amorphous mixed oxide of indium, gallium and zinc in the atomic proportions 2:3:1, O atom (neighbours Ga at 1.96 Å (which has 5 O), Zn at 2.06 Å (5 O), In at 2.11 Å (5 O), In at 2.32 Å (5 O); 2.42 Å from the defect) at an O vacancy (charge +2; the missing O was bonded to 2 In, 1 Ga and 1 Zn; nearest metals In at 2.1 Å, Ga at 2.2 Å, In at 2.3 Å, Zn at 2.6 Å and In at 3.2 Å) by r²SCAN (remark: not checked against measurements; a learned potential made the glass; without the cell's charged background, about 0.2 eV higher per unit of positive charge; with the core hole its sign may differ) => initial-state ΔBE(O 1s) vs. the O mean in the defect-free film 0.87 eV, O 1s binding energy shift without final-state effects, relative to the same atom in the absence of the defect 0.70 eV
amorphous InGaZnO4 of low density (4.75 g/cm³), O atom (neighbours Zn at 1.90 Å (which has 4 O), Zn at 1.95 Å (4 O), In at 2.08 Å (5 O), Zn at 2.15 Å (3 O); 3.63 Å from the defect) at an O vacancy with one H 4.3 Å away (charge +1; as H on metal; the missing O was bonded to 2 In and 1 Ga; the metals nearest to the vacant site are Ga at 1.9 Å, In at 2.4 Å, In at 2.9 Å, Zn at 3.3 Å and Zn at 4.0 Å) by r²SCAN (remark: not checked against measurements; a learned potential made the glass; without the cell's charged background, about 0.2 eV higher per unit of positive charge; with the core hole its sign may differ) => initial-state ΔBE(O 1s) vs. the O mean in the defect-free film -0.17 eV, O 1s binding energy shift without final-state effects, relative to the same atom in the absence of the defect 0.76 eV
amorphous In-Ga-O with In:Ga = 3:1, O atom (neighbours Ga at 1.88 Å (which has 4 O), In at 2.17 Å (5 O), In at 2.19 Å (6 O), In at 2.29 Å (6 O)), defect-free, quenched sample 5 by r²SCAN (remark: not checked against measurements; a learned potential made the glass) => initial-state ΔBE(O 1s) vs. the O mean in the defect-free film 0.55 eV
amorphous mixed oxide of indium, gallium and zinc in the atomic proportions 3:1:2, O atom (bonded to 3 In and 1 Ga; 3.00 Å from the defect) at an O vacancy with one H 2.8 Å away (charge -1; as H on metal; the missing O was bonded to 2 In, 1 Ga and 1 Zn; the metals nearest to the vacant site are In at 1.5 Å, In at 2.1 Å, Zn at 2.2 Å, Ga at 2.2 Å and Ga at 3.4 Å) by r²SCAN (remark: not checked against measurements; a learned potential made the glass; metals trap two of the electrons, and in HSE06 such forms are almost never as stable as charge +1; without the cell's charged background, about 0.2 eV higher per unit of positive charge; with the core hole its sign may differ) => initial-state ΔBE(O 1s) vs. the O mean in the defect-free film -0.12 eV, O 1s binding energy shift without final-state effects, relative to the same atom in the absence of the defect 0.09 eV